Computed values

Q: What does HSE06 give for Cl_O (3-fold site) in MgNi4O8 (R-3m) (1 out of 16) (remark: not the ground state)?
A: The theoretical widest gap near the Fermi level is 0.547 eV, the theoretical gap between filled and empty levels is 0.000 eV, the net spin moment of the cell is 5 μB and the largest spin moment on one atom is 1.719 μB.